First-principles data

crystal	space group	case	theory	remark	defect formation enthalpy ΔH_f [eV]
FeCoPdNi	P4mm, #99	neutral Pd vacancy, 32-atom cell, μ_i = μ_i(pure element)	vdW-DF2	doubtful: it includes the strain energy of another functional's geometry	-0.53
ordered PbS₀.₇₅Se₀.₂₅	R-3m, #166	neutral Pb vacancy (next to 6 S), 32-atom cell, μ_i = μ_i(pure element)	HSE06	doubtful: it includes the strain energy of another functional's geometry	2.72
ordered GeSb₂S₀.₅Te₃.₅	Cm, #8	neutral Te vacancy (site 5 of 7), 42-atom cell, μ_i = μ_i(pure element)	PET-MAD-S 1.6 (machine-learned potential)	doubtful: it includes the strain energy of another functional's geometry	1.10
Hf4InTe8	R-3m	neutral In interstitial, 26-atom cell, from the pure elements	r²SCAN	-	0.55
BeCdHgS₃	P3m1, #156	neutral S vacancy (next to 3 Cd and 1 Hg), 24-atom cell, μ_i = μ_i(pure element)	PET-OMat-S+D3(BJ) (machine-learned potential)	-	1.53
Cs₂ScAgF₆	Fm-3m, #225	neutral Ag vacancy, 40-atom cell, μ_i = μ_i(pure element)	PET-OMat-S+D3(BJ) (machine-learned potential)	-	0.61
Hf2GeAs3	P-4m2	neutral As vacancy (8-fold site), 24-atom cell, from the pure elements	PET-OMat-S (machine-learned potential)	-	1.51
HfZr₅N₃	Cmmm, #65	neutral Hf vacancy, 36-atom cell, μ_i = μ_i(pure element)	LDA	doubtful: it includes the strain energy of another functional's geometry	4.55
RbScS₂O₈	P-3, #147	neutral interstitial H atom, 36-atom cell, μ_i = μ_i(pure element)	HSE06	doubtful: the cells may differ in a second way, such as a distortion that only some of them made, so their differences needn't come from the stated change	2.31
ordered Hf₀.₂₅Zr₀.₅Ti₀.₂₅O₂	C2/m, #12	neutral Zr vacancy, 36-atom cell, μ_i = μ_i(pure element)	HSE06	-	17.80
V₄PS₈	F-43m, #216	neutral vanadium on the S site (4-fold site), 26-atom cell, μ_i = μ_i(pure element)	MACE-MPA-0 (machine-learned potential)	-	1.30
Zr₈NO₃	C2/m, #12	neutral Zr vacancy (site 1 of 3), 36-atom cell, μ_i = μ_i(pure element)	r2SCAN+D3(BJ)-ATM	-	3.57